DFT results

Task: estimate the DFT (r2SCAN) result for tetragonal AlTi2Zn in No. 123.
Answer: formation energy per atom -0.36 eV atom⁻¹

Task: estimate the DFT (r2SCAN) result for monoclinic Cu2Ga5Mg4 in No. 10.
Answer: single-crystal elastic constant C11 125 GPa, single-crystal elastic constant C12 55.5 GPa, single-crystal elastic constant C13 46.9 GPa, single-crystal elastic constant C22 72.4 GPa, single-crystal elastic constant C23 44.9 GPa and single-crystal elastic constant C33 123 GPa

Task: estimate the r2SCAN+rVV10 result for triclinic C8H14F2O5 in No. 2.
Answer: ⟨q_Bader⟩(C) 0.60 e, ⟨q_Bader⟩(H) 0.17 e, ⟨q_Bader⟩(O) -1.17 e and ⟨q_Bader⟩(F) -0.68 e

Q: What does DFT (r2SCAN) give for BaRh2Al3 in Cmcm?
A: The DOS(E_F) is 0.43 per eV per atom.

Q: What does DFT (r2SCAN) give for hexagonal MnTe2Ti6 in No. 189?
A: The resistivity–mean free path product along the worst axis is 44.8 ×10⁻¹⁶ Ω m² and the spin polarization P of the electric current is 21 %.

Q: What does r2SCAN shifted to the HSE06 gap give for monoclinic N3Na3W in No. 9?
A: The principal index of refraction at λ = 589 nm with vibration direction 8° from c is 2.23, the b-axis refractive index at 589 nm is 2.26 and the principal refractive index at 589 nm (axis close to the bc-plane normal) is 2.27.

Q: What does hybrid DFT (HSE06) give for orthorhombic BiCaIn in No. 63?
A: The computed E_g^SOC is 0.00 eV.

Task: estimate the DFT (r2SCAN) result for Ti3FeNi2 in P4/mmm.
Answer: titanium 3d density of states at the Fermi energy per eV per titanium atom 0.79, iron 3d density of states at the Fermi energy per eV per iron atom 0.45 and nickel 3d density of states at the Fermi energy per eV per nickel atom 0.57

Task: estimate the r2SCAN + SOC result for TaFe4Sn in F-43m.
Answer: μ_orb of Ta (spins ∥ a) -0.052 μ_B, μ_orb of Fe (spins ∥ a) 0.060 μ_B and μ_orb of Sn (spins ∥ a) 0.004 μ_B

Task: estimate the hybrid DFT (HSE06) result for LiTlMnBr6 in P312.
Answer: computed direct gap E_g^dir 1.29 eV and computed E_g^SOC 1.05 eV

Task: estimate the DFT (r2SCAN) result for Ti2AgZn in P4mm.
Answer: formation energy per atom -0.10 eV atom⁻¹

Q: What does DFT (r2SCAN) give for tetragonal RuScY in No. 107?
A: The plasma frequency is 3.00 eV, the Fermi velocity v_F (rms) is 4.51 ×10⁵ m/s, the figure of merit ρ_0λ is 26.4 ×10⁻¹⁶ Ω m², the minimum plasma energy ħω_p is 2.17 eV, the largest principal value of ω_p is 4.19 eV and the ρ_0λ along the best axis is 14.8 ×10⁻¹⁶ Ω m².

Q: What does DFT (r2SCAN) give for tetragonal CrFe2Ni in No. 119?
A: The interband imaginary permittivity ε″ at 0.5 eV is 41, the interband imaginary permittivity ε″ at 0.75 eV is 45, the interband imaginary permittivity ε″ at 1 eV is 32, the interband imaginary permittivity ε″ at 1.25 eV is 34, the interband imaginary permittivity ε″ at 1.5 eV is 32 and the interband imaginary permittivity ε″ at 2 eV is 33.

Q: What does r2SCAN+rVV10 shifted to the HSE06 gap give for BiIn2S4 in P4/nnc?
A: The absorption threshold for vertical transitions at α = 1 μm⁻¹ is 2.95 eV, the computed energy difference ΔE (absorption onset minus band gap) is 0.25 eV, the absorption threshold for vertical transitions at α = 10 μm⁻¹ is 3.05 eV, the direct absorption coefficient at 589 nm is 0.00 per μm and the theoretical maximum power conversion efficiency of a 0.5 μm thick solar cell from direct absorption is 4.6 %.

Task: estimate the DFT (r2SCAN) result for monoclinic AlMg3Zn in No. 12.
Answer: plasma frequency 6.26 eV, Fermi velocity v_F (rms) 9.46 ×10⁵ m/s, figure of merit ρ_0λ 12.5 ×10⁻¹⁶ Ω m², minimum plasma energy ħω_p 5.70 eV, largest principal value of ω_p 6.83 eV and ρ_0λ along the best axis 11.0 ×10⁻¹⁶ Ω m²

Q: What does r2SCAN+rVV10 give for tetragonal Sb2SnZn in No. 115?
A: The wavelength of the reflectance dip is 610 nm and the R at the reflectance dip is 39 %.

Task: estimate the DFT (r2SCAN) result for orthorhombic NiZr3 in No. 63.
Answer: volume 19.9 A^3/atom

Task: estimate the DFT (r2SCAN) result for tetragonal CoGa4Ru3 in No. 123.
Answer: resistivity–mean free path product along the worst axis 15.3 ×10⁻¹⁶ Ω m²

Q: What does DFT (r2SCAN) give for tetragonal Cr4Ir5Rh4 in No. 87?
A: The volume is 13.7 A^3/atom.

Task: estimate the DFT (r2SCAN) result for hexagonal AlMgPt in No. 189.
Answer: ⟨q_Bader⟩(Mg) 1.62 e, ⟨q_Bader⟩(Pt) -3.43 e and ⟨q_Bader⟩(Al) 1.81 e

Q: What does DFT (r2SCAN) give for tetragonal Ge3La2O2Sc4 in No. 139?
A: The mean imaginary dielectric constant ε₂ due to interband transitions at wavelengths of 800 to 2500 nm is 16.

Task: estimate the DFT (r2SCAN) result for rhombohedral AsBa2InPd6 in No. 166.
Answer: volume-normalized absorption cross section of a small nanosphere in water (400–700 nm) 20 μm²/μm³ and volume-normalized absorption cross section of a small nanosphere in water (700–1350 nm) 5.6 μm²/μm³

Q: What does DFT (r2SCAN) give for monoclinic BaP2Rh3 in No. 12?
A: The interband imaginary permittivity ε″ at 3 eV is 9.7 and the interband imaginary permittivity ε″ at 5 eV is 5.9.

Q: What does DFT (r2SCAN) give for hexagonal RhSnTb in No. 189?
A: The formation energy per atom is -0.97 eV atom⁻¹.